Simulation summary

marokite (CaMn₂O₄), element: Mn by r2SCAN+U+V (U and V by linear response) => band gap by r2SCAN+U+V 3.40 eV